Within DFT (PBEsol), Ir1 Pd3 (P$\bar{6}$m2, No. 187) is found to have a density of states at the Fermi level of 1.754 states/eV per atom.